Calculated properties

At the DFT (PBEsol) level, hcp Ru (20-21)[1-210] symmetric tilt grain boundary containing S (area per solute atom of 0.72 nm²) (remark: only its sign in r2SCAN was checked against measurements) shows a Rice-Wang change in work of separation per solute atom, solute left in its as-cleaved position (negative if embrittling) of -2.30 eV. According to DFT (r2SCAN), Bi at the Σ11 symmetric tilt grain boundary of bcc Mo with boundary plane (332) and tilt axis [1-10] (area per solute atom of 0.93 nm²) (remark: only its sign was checked against measurements) has a Rice-Wang change in work of separation per solute atom, solute left in its as-cleaved position (negative if embrittling) of -2.22 eV and a work of separation with solute minus that without, per area (solute not moved to another surface site after cleavage) of -0.38 J m-2.